Computed values

| crystal | case | functional | remark | result |
|---|---|---|---|---|
| gas-phase reaction In(allyl)3 → In(allyl)2 + allyl | - | CCSD(T)//PBE0-D3(BJ) | not checked against measurements; the program warned about an electronic state | bond dissociation enthalpy, ΔH_298 190.1 kJ mol⁻¹ |
| gas-phase reaction GeH3Et → GeH3 + Et | - | CCSD(T)//PBE0-D3(BJ) | - | bond dissociation enthalpy, ΔH_298 313.9 kJ mol⁻¹ |
| gas-phase reaction MnCp(CO)2(PF3) → MnCp(CO)2 + PF3 | - | CCSD(T)//PBE0-D3(BJ) | a ground state's spin is unsure | bond dissociation enthalpy, ΔH_298 229.1 kJ mol⁻¹ |
| gas-phase reaction WCl2(NMe2)4 → WCl(NMe2)4 + Cl | - | ωB97M-V//PBE0-D3(BJ) | the functionals disagree widely | bond dissociation enthalpy, ΔH_298 280.1 kJ mol⁻¹; ΔGr at 298 K and 1 bar 237 kJ mol⁻¹; ΔGr at 500 K and 1 bar 207 kJ mol⁻¹; ΔGr at 700 K and 1 bar 179 kJ mol⁻¹ |
| gas-phase reaction V(NtBu)Et3 → V(NtBu)Et2 + Et | - | ωB97M-V//PBE0-D3(BJ) | - | bond dissociation enthalpy, ΔH_298 204.7 kJ mol⁻¹; ΔGr at 298 K and 1 bar 152 kJ mol⁻¹; ΔGr at 500 K and 1 bar 114 kJ mol⁻¹; ΔGr at 700 K and 1 bar 76 kJ mol⁻¹ |
| gas-phase reaction Ag(iPrCp) → Ag + iPrCp | - | ωB97M(2)//PBE0-D3(BJ) | not checked against measurements | bond dissociation enthalpy, ΔH_298 144.2 kJ mol⁻¹ |
| gas-phase reaction Sb(NEtMe)3 → Sb(NEtMe)2 + NEtMe | - | ωB97M-V//PBE0-D3(BJ) | not checked against measurements | bond dissociation enthalpy, ΔH_298 230.3 kJ mol⁻¹; ΔGr at 298 K and 1 bar 165 kJ mol⁻¹; ΔGr at 500 K and 1 bar 120 kJ mol⁻¹; ΔGr at 700 K and 1 bar 77 kJ mol⁻¹ |
| gas-phase reaction ZnMe(OEt) → Zn(OEt) + Me | - | ωB97M(2)//PBE0-D3(BJ) | the same calculation in ωB97M-V missed its lab check | bond dissociation enthalpy, ΔH_298 321.1 kJ mol⁻¹ |
| gas-phase reaction Ge(iPr)Cl3 → GeCl3 + iPr | - | r2SCAN-D4//PBE0-D3(BJ) | - | bond dissociation enthalpy, ΔH_298 276.3 kJ mol⁻¹ |
| the gas-phase reaction SbMe2(NMe2) → SbMe2 + NMe2 | - | ωB97M-V//PBE0-D3(BJ) | not checked against measurements | bond dissociation enthalpy, ΔH_298 218.5 kJ mol⁻¹; ΔGr at 298 K and 1 bar 165 kJ mol⁻¹; ΔGr at 500 K and 1 bar 128 kJ mol⁻¹; ΔGr at 700 K and 1 bar 92 kJ mol⁻¹ |
| gas-phase reaction WF6(OMe2) → WF6 + Me2O | - | PBE0-D3(BJ) | this method missed its lab check; a ligand is only loosely held | bond dissociation enthalpy, ΔH_298 7.5 kJ mol⁻¹; reaction entropy ΔSr (298 K, 1 bar) 112 J/(mol K) |
| gas-phase reaction SnMe3(iPr-amd) → SnMe3 + iPr-amd | iPr-amd: N,N'-diisopropylacetamidinato | ωB97M(2)//PBE0-D3(BJ) | not checked against measurements | bond dissociation enthalpy, ΔH_298 314.3 kJ mol⁻¹ |
| gas-phase reaction SiH3(OSiH3) → SiH2(OSiH3) + H | - | PBE0-D3(BJ) | - | bond dissociation enthalpy, ΔH_298 368.2 kJ mol⁻¹; reaction entropy ΔSr (298 K, 1 bar) 128 J/(mol K) |
| the gas-phase reaction LuMe3 → LuMe2 + Me | - | ωB97M-V//PBE0-D3(BJ) | not checked against measurements | bond dissociation enthalpy, ΔH_298 282.0 kJ mol⁻¹; ΔGr at 298 K and 1 bar 240 kJ mol⁻¹; ΔGr at 500 K and 1 bar 210 kJ mol⁻¹; ΔGr at 700 K and 1 bar 180 kJ mol⁻¹ |
| gas-phase reaction GaCl2(OCH2CF3) → GaCl2 + OCH2CF3 | - | PBE0-D3(BJ) | not checked against measurements | bond dissociation enthalpy, ΔH_298 345.0 kJ mol⁻¹; reaction entropy ΔSr (298 K, 1 bar) 186 J/(mol K) |
| gas-phase reaction Rh(EtCp)(cod) → Rh(EtCp) + cod | cod: 1,5-cyclooctadiene | r2SCAN-D4//PBE0-D3(BJ) | not checked against measurements | bond dissociation enthalpy, ΔH_298 386.1 kJ mol⁻¹ |
| gas-phase reaction ZrPh(OMe)3 → Zr(OMe)3 + Ph | - | CCSD(T)//PBE0-D3(BJ) | not checked against measurements | bond dissociation enthalpy, ΔH_298 342.1 kJ mol⁻¹ |
| gas-phase reaction Ti(GeH3)(NMe2)3 → Ti(NMe2)3 + GeH3 | - | ωB97M(2)//PBE0-D3(BJ) | not checked against measurements | bond dissociation enthalpy, ΔH_298 257.8 kJ mol⁻¹ |
| the gas-phase reaction ZrCl3(NHtBu) → ZrCl3 + NHtBu | - | ωB97M(2)//PBE0-D3(BJ) | not checked against measurements | bond dissociation enthalpy, ΔH_298 409.4 kJ mol⁻¹ |
| gas-phase reaction NbCl4(NEt2) → NbCl4 + NEt2 | - | ωB97M-V//PBE0-D3(BJ) | not checked against measurements; unsure, as CCSD(T) disagrees | bond dissociation enthalpy, ΔH_298 232.9 kJ mol⁻¹; ΔGr at 298 K and 1 bar 173 kJ mol⁻¹; ΔGr at 500 K and 1 bar 133 kJ mol⁻¹; ΔGr at 700 K and 1 bar 93 kJ mol⁻¹ |
| gas-phase reaction MoO2Br2 → MoOBr2 + O | - | ωB97M(2)//PBE0-D3(BJ) | not checked against measurements | bond dissociation enthalpy, ΔH_298 607.1 kJ mol⁻¹ |
| gas-phase reaction AlH2(SiH3) → AlH(SiH3) + H | - | PBE0-D3(BJ) | not checked against measurements | bond dissociation enthalpy, ΔH_298 324.6 kJ mol⁻¹; reaction entropy ΔSr (298 K, 1 bar) 108 J/(mol K) |
| the gas-phase reaction W(OiPr)5 → W(OiPr)4 + OiPr | - | r2SCAN-D4//PBE0-D3(BJ) | not checked against measurements | bond dissociation enthalpy, ΔH_298 323.3 kJ mol⁻¹ |
| gas-phase reaction AlEtCl2 → AlEtCl + Cl | - | CCSD(T)//PBE0-D3(BJ) | not checked against measurements | bond dissociation enthalpy, ΔH_298 493.0 kJ mol⁻¹ |